Computed values

clean (010) face of orthorhombic NiSi (Pnma, shortest axis b), surface Ni atom (bonded to 4 Si, and to S of the adsorbate; 0.2 Å above the adsorbate-free surface's top heavy atom) beside reacted SF6 (split into F3S (on Ni) and 3 × F (on Si)), adsorbed at an areal density of 0.89/nm²; r2SCAN on r2SCAN+rVV10 geometries (remark: the thin slab distorts; the surface is metastable, as it has a lower form; other products may be lower); Bader charge of Ni (ground state) -0.30 e; Bader charge of Ni (with the core hole, counting its charge) -0.02 e